PBEsol gives the band of the O-H stretch of weakly hydrogen-bonded OH bonded to Hf and Si (one mode per cell) at the reacting site after the step O-HfBr3* + NH3 → O-HfBr2(NH2)* + HBr (earlier: HfBr4 binds at O-H and loses Br as HBr) on low-cristobalite SiO2(101) (single-silanol coverage: 4.9 nm⁻²) (1.6 nm² surface cell) (remark: not checked against measurements; another conformer than in r2SCAN+rVV10; the product may have lower forms; rough, from few k-points) an absolute IR intensity A per cell (E ∥ surface, both directions summed) of 180 km/mol.